r²SCAN predicts that BaScCu4 (P6/mmm) has a density ρ of 6.04 g cm⁻³, a decomposition energy ΔEd (compound minus competing phases) of 40 meV atom⁻¹, an E_coh of 3.71 eV atom⁻¹ and a D(EF) of 0.61 per eV per atom.